{"compound": "MgGe(BO₃)₂", "space_group": "R-3", "system": "neutral oxygen-site vacancy", "method": "r²SCAN with the RPA's correction", "RPA-corrected oxygen vacancy formation energy [eV]": 6.12}